First-principles data

Co impurity in the Σ17 (410)/[001] symmetrical tilt grain boundary of fcc Cu, A = 0.79 nm² per solute by r²SCAN (remark: this method missed its lab check) -> E<sub>seg</sub> at the most favorable segregation site, relative to a substitutional site in bulk Cu (negative if bound) -0.12 eV
amorphous HfO2 with 6.7 OH per nm², MoCl5 adsorbed on a full inhibitor layer of (dimethylamino)trimethylsilane (bound by SiMe3(NMe2) + H* → SiC3H9* + C2H7N; 2.5 per nm²), less one molecule per cell,, 1.19 nm² cell by transition-state theory on r²SCAN+rVV10 (remark: not checked against measurements; one patch of a glass that a learned potential made; with estimated vibrations) -> molecular desorption activation energy from the local Arrhenius slope at 400 °C 2.17 eV, log10 of the frequency factor for molecular desorption in s⁻¹ at 400 °C 19.1, log10 of the molecular desorption rate constant in s⁻¹ at 250 °C -1.9, log10 of the molecular desorption rate constant in s⁻¹ at 400 °C 2.8, log10 of the molecular desorption rate constant in s⁻¹ at 550 °C 5.7
W (space group Im-3m), in tension along [221], other stresses relaxed by r²SCAN -> separation of the neighboring tungsten atoms pulled apart most under tensile loading to 12.5% strain 3.077 angstrom, separation of the neighboring tungsten atoms pulled apart most under tensile loading to 15% strain 3.144 angstrom, separation of the neighboring tungsten atoms pulled apart most under tensile loading to 17.5% strain 3.212 angstrom, separation of the neighboring tungsten atoms pulled apart most under tensile loading to 20% strain 3.278 angstrom, separation of the neighboring tungsten atoms pulled apart most under tensile loading to 22.5% strain 3.346 angstrom, separation of the neighboring tungsten atoms pulled apart most under tensile loading to 25% strain 3.414 angstrom
gaseous IrClBr⁺, quintet, cation of: bromochloroiridium by ωB97M-V//ωB97X-D3(BJ) (remark: a ground state's spin is unsure) -> E<sub>el</sub>(S = 1) − E<sub>el</sub>(S = 2) 0.12 eV
hydroxyl-covered monoclinic ZrO<sub>2</sub>(-111) with a bridging OH density of 4.5 × 10¹⁴ cm⁻², Zr atom (in C9H17N2Zr; bonded to 2 N and 5 C, and to 2 O of the surface) of the adsorbed product of the step O-H* + ZrCp(NMe2)3 → O-Zr(C5H5)(NMe2)2* + HNMe2, at a coverage of 0.75/nm² by PBEsol ΔSCF on r²SCAN+rVV10 geometries (remark: its lab check passed, but had no case like this; its calibration, in a metal, may not carry over; the product may have lower forms; less sure for a transition metal in a compound) -> Zr 3d5/2 XPS binding energy referred to the vacuum level of the surface before adsorption and calibrated to a single measured peak 185.42 eV
amorphous Al2O3 with 7.2 OH per nm², carrying the product of MoF6 → MoF5* + F* (with one of the surface's O pulled off it and onto the Mo in the product's settled form, so that the unit has no bond to the surface), reaction MoOF5* + H2 → MoHF5(OH)*, lateral cell area 1.11 nm², under 10 Pa of gas by transition-state theory on ωB97M-V//r²SCAN+rVV10 (remark: not checked against measurements; one patch of a glass that a learned potential made; the precursor's own reaction is doubtful; the product can fall back, so it assumes a further step that takes 1 s; the slab has a lower form; with estimated vibrations) -> log10 of the net rate per site in s⁻¹ at 150 °C, for this reaction in the absence of competing ones -27.0, log10 of the net rate per site in s⁻¹ at 250 °C, for this reaction in the absence of competing ones -23.4, log10 of the net rate per site in s⁻¹ at 350 °C, for this reaction in the absence of competing ones -21.5, log10 of the net rate per site in s⁻¹ at 450 °C, for this reaction in the absence of competing ones -20.2
gaseous Al2(OtBu)6 in the saturated vapor over solid Al2(OtBu)6, molecular crystal, space group P-1, 1 formula unit per primitive cell, hypothetical packing copied from the In analogue, an ordered model of a disordered crystal by PBE0-D4//rev-vdW-DF2 (remark: the same calculation in rev-vdW-DF2 missed its lab check on differences between like compounds; melting and decomposition are ignored; this method overstates metal-organics' vapor pressures, on average over tenfold) -> mole fraction at the temperature giving a vapor pressure of 1 Torr 1
zinc-blende InP, phosphorus-site chlorine, defect charge of +2 by HSE06 -> distance between Cl and its 4 nearest In neighbours 2.87 angstrom, longitudinal force constant Φ<sub>L</sub>(Cl–In) for the 4 In atoms nearest to Cl -0.1 eV/Å²
the gas-phase ion-pair formation e⁻ + MeSO3H → CH3SO3⁺ (rearranged) + H⁻ + e⁻, parent molecule: methanesulfonic acid by r²SCAN-D4//ωB97X-D3(BJ) (remark: not checked against measurements) -> minimum energy thermochemically required for the reaction at 0 K 12.34 eV
amorphous indium gallium zinc oxide with an atomic ratio of In:Ga:Zn = 2:2:1, H atom (neighbours Zn at 1.66 Å (which has 4 O), Ga at 1.92 Å (4 O); nearest O at 2.10 and 2.51 Å) with the most spin in its sphere at interstitial H (charge 0; as H on metal; nearest metals Zn at 1.7 Å, Ga at 1.9 Å, In at 2.9 Å, Ga at 3.1 Å and In at 3.1 Å) by HSE06 on r²SCAN geometries (remark: a learned potential made the glass; the structure isn't a minimum in HSE06; this form is never the stable one in HSE06) -> isotropic ¹H HFCC 758 MHz, ¹H HFCC (smallest-magnitude principal component) 754 MHz, ¹H hyperfine coupling tensor principal component (intermediate in magnitude) 757 MHz, ¹H hyperfine coupling tensor principal component (largest in magnitude) 763 MHz
gas-phase reaction TeI2 + H2O → TeI(OH) + HI by transition-state theory on ωB97M(2)//PBE0-D3(BJ) (remark: not checked against measurements; the barrier from the reactants' complex may be much higher) -> log10 k<sub>eff</sub> (s⁻¹) per molecule at 100 Pa co-reactant pressure and 200 °C -13.9, log10 k<sub>eff</sub> (s⁻¹) per molecule at 100 Pa co-reactant pressure and 300 °C -11.0, log10 k<sub>eff</sub> (s⁻¹) per molecule at 100 Pa co-reactant pressure and 400 °C -9.0
AlH<sub>2</sub>(N(CH<sub>3</sub>)<sub>3</sub>)* → AlH(N(CH<sub>3</sub>)<sub>3</sub>)* + H* on Al-terminated Al<sub>3</sub>Ta(110) by r²SCAN+rVV10//rev-vdW-DF2 (remark: this method puts whole depositions too far uphill) -> reaction energy with each species adsorbed separately 0.71 eV
aqueous [Ce(O2)(H2O)6]²⁺, distorted dodecahedral, singlet, ligand bound by 2 O; ligand, in any protonation state: peroxide by B3LYP-D4/C-PCM with no outer waters (remark: a structure keeps a stray imaginary mode) -> O–H distance for the bond involving the most positive hydrogen atom 0.971 angstrom, ZPE 384.2 kJ mol⁻¹, coordination number of cerium 8
bare C54-phase TiSi<sub>2</sub>(001), reaction HfCp(NMe2)3 → Hf(C5H5)(NMe2)2* + NMe2* (HfCp(NMe2)3 = (cyclopentadienyl)tris(dimethylamido)hafnium), lateral cell area 1.57 nm², under 10 Pa of gas by transition-state theory on r²SCAN+rVV10 (remark: this method missed its lab check on sticking probabilities; a higher saddle may lie on the way; other bonds change too; the adsorbed molecule has a nearly broken bond; the slab has a lower form) -> Arrhenius E<sub>a</sub> of the reaction from the adsorbed state at 250 °C 0.05 eV, log10 of the pre-exponential factor for the reaction from the adsorbed state in s⁻¹ at 250 °C 12.0, log10(k/s⁻¹) from the adsorbed state at 250 °C 11.6, log10 of the gross forward rate per site in s⁻¹ at 250 °C, not corrected for the reverse reaction 4.1
rutile cell of 16 TiO<sub>2</sub> formula units with 2 Ti replaced with Al and 1 O atom removed, lowest arrangement found, (100) film at -1% biaxial strain, space group Cm, the ideal rutile cell's axes by r²SCAN+rVV10 (remark: not checked against measurements; the rutile cell can't hold a distortion that may lower it; undoped rutile TiO2 comes out much too soft; includes local shifts around the defects) -> average polar displacement of Ti along a 0.035 angstrom, mean polar off-centring of titanium along the b axis 0.033 angstrom, mean Ti polar displacement ⟨u<sub>c</sub>⟩ 0.000 angstrom, P<sub>ionic</sub> from formal oxidation states 7.7 μC/cm2
gas-phase reaction Pt(C5Me5)Me3 → Pt(C5Me5)Me2 + Me by a collision-limit estimate on PBE0-D3(BJ) (remark: not checked against measurements) -> upper-bound log10 k(p→∞) at 200 °C, with k in s⁻¹ -4.2, upper-bound log10 k(p→∞) at 300 °C, with k in s⁻¹ -0.2, upper-bound log10 k(p→∞) at 400 °C, with k in s⁻¹ 2.6
amorphous indium gallium zinc oxide with an atomic ratio of In:Ga:Zn = 3:1:1, O atom (neighbours In at 2.09 Å (which has 5 O), In at 2.12 Å (5 O), In at 2.12 Å (5 O); 2.35 Å from the defect) at an O vacancy (charge 0; the missing O was bonded to 3 In and 1 Ga; nearest metals In at 1.7 Å, Ga at 1.7 Å, In at 2.6 Å, In at 2.8 Å and In at 3.5 Å), spectrum broadened by 1 eV, photon energies calibrated using the experimental ZnO peak by r²SCAN with a full core hole (remark: such values missed their lab check; a learned potential made the glass) -> oxygen K-edge photoabsorption onset (defined by σ reaching 0.25 Mb) 531.06 eV, normalized first moment of the O K-edge XAS spectrum over 528–548 eV 538.40 eV, energy of the 1st of 3 peaks in the oxygen K-edge X-ray absorption spectrum 532.4 eV, O K-edge XAS peak position (peak 2 of 3) 537.1 eV, energy of the 3rd of 3 peaks in the O K-edge XAS spectrum 540.1 eV
gaseous GeCl2I⁺, singlet, cation of: dichloroiodogermyl radical by ωB97X-D3(BJ) -> vibrational zero-point energy 0.107 eV
wurtzite AlN with 8.33% La on the cation sublattice, fully relaxed, single Al<sub>44</sub>La<sub>4</sub>N<sub>48</sub> SQS by r²SCAN+rVV10 -> mean Bader net atomic charge on aluminum 2.49 e, mean Bader net atomic charge on lanthanum 1.81 e, mean Bader net atomic charge on nitrogen -2.43 e
a-InGaZnO<sub>4</sub> at a low density of 4.75 g/cm³, In atom (bonded to 5 O; 3.15 Å from the defect) at an O vacancy holding two H (charge 0; as two H on metals; the missing O was bonded to 2 In, 1 Ga and 1 Zn; nearest metals Zn at 2.0 Å, Ga at 2.4 Å, In at 2.5 Å, In at 2.5 Å and Ga at 3.3 Å) by r²SCAN (remark: such values missed their lab check, which had only other elements; a learned potential made the glass; the sign means little, as η is near 1) -> ¹¹⁵In nuclear quadrupole coupling constant (C_Q) -75 MHz, η (EFG) 0.97
Si(110):H (1 H per top Si), etch step (*Si)(*SiH)SiCl2 → the surface without it + SiCl2(g) (SiCl2 leaving; once the site has reacted with 1 HCl), A<sub>cell</sub> = 1.25 nm² by HSE06-D3(BJ)//r²SCAN+rVV10 with a ωB97M-V cluster correction (remark: not checked against measurements) -> reaction energy (to the adsorbed products, before desorption) 1.00 eV
alpha-quartz SiO<sub>2</sub> (space group P3<sub>2</sub>21), oxygen-site phosphorus, net magnetization 0 μB (q = +5), 1 μB (q = +4) by r²SCAN (remark: it has rearranged away from the named sites; an unsure charge correction) -> ΔQ (+5/+4) 5.60 amu^½ Å, largest single-atom relaxation between charge states +5 and +4 0.61 angstrom
wurtzite Al0.67Sc0.33N with Zn on 18.8% of the cation sites and compensating vacancies on 6.25% of the N sites, stress-free, one quasi-random Al23Sc16Zn9N45 cell by PBEsol (remark: the same calculation in r2SCAN+rVV10 missed its lab check) -> thickness-mode electromechanical coupling coefficient kt² 23.3 %
SiH3(NiPr2) adsorbed on bare Mo(110), coverage 0.89 per nm², reacted: split into SiC6H16N (on Mo) and H (on Mo), 1 Si-H bond opened by rev-vdW-DF2 (remark: the same calculation in r2SCAN+rVV10 missed its lab check; other products may be lower) -> reaction energy for chemisorption from the gas, with reaction at the surface (negative = exothermic) -3.39 eV